Simulation summary

Q: What does r²SCAN+rVV10 give for an SnS-type monolayer of SiSe (in a form with no polar shift, on its own relaxed lattice) (remark: not checked against measurements; the gap closes away from the polar form, so it's sensitive to the k-mesh; the gap closes, so it's sensitive to the k-mesh)?
A: The relative energy (polar phase set to zero) is 269.16 meV per 4-atom cell.

Task: estimate the r²SCAN+rVV10 result for 2D SnSiSe2 (SnS prototype), top Si+Se, bottom Sn+Se (in a form that is relaxed from a start with the two planes slid opposite ways, and the metals close together between the chalcogens, on the polar form's lattice) (remark: not checked against measurements; the gap closes away from the polar form, so it's sensitive to the k-mesh).
Answer: relative energy (polar phase set to zero) -316.48 meV per 4-atom cell

Q: What does r²SCAN+rVV10 give for 2D PbGeTe2 (SnS prototype), top Ge+Te, bottom Pb+Te (in a form that is relaxed from a start with the two planes slid opposite ways, and the metals close together between the chalcogens, on the polar form's lattice) (remark: not checked against measurements)?
A: The relative energy (polar phase set to zero) is 159.23 meV per 4-atom cell.

Task: estimate the LDA result for an SnS-type monolayer of Ge2STe (Ge and S above, Ge and Te below) (in a form that is relaxed from a start with the two planes slid opposite ways, and the metals close together between the chalcogens, on the polar form's lattice) (remark: not checked against measurements; the gap closes away from the polar form, so it's sensitive to the k-mesh).
Answer: relative energy (polar phase set to zero) -32.23 meV per 4-atom cell

Q: What does LDA give for an SnS-type monolayer of PbSnSeTe (Sn and Se above, Pb and Te below) (in a form with the polar displacement along the diagonal, on its own relaxed lattice) (remark: not checked against measurements)?
A: The relative energy (polar phase set to zero) is 6.24 meV per 4-atom cell.